[DFT-PBEsol] In2GaAsP2 (Cc): conduction-band effective mass = 0.04 m0